Calculated properties

| Crystal | Space group | Theory | Result |
|---|---|---|---|
| NaLiBa₂F₆ | Cmc2₁, No. 36 | r2SCAN meta-GGA | density 3.99 g/cm³; energy above competing phases 127 meV/atom; cohesive energy 4.82 eV/atom |
| Na5Cu2Ni3O10 | P-1 | r2SCAN+U | density 4.85 g/cm³; energy above competing phases 21 meV/atom |
| RbRh₃Pb₂ | P6/mmm, No. 191 | r2SCAN meta-GGA | density 10.07 g/cm³; energy above competing phases 209 meV/atom; cohesive energy 3.75 eV/atom; states at Fermi level 0.63 per eV per atom |
| Tl₂BaCl₄ | I-42d, No. 122 | r2SCAN+rVV10 | density 5.56 g/cm³; energy above competing phases 18 meV/atom; cohesive energy 3.71 eV/atom |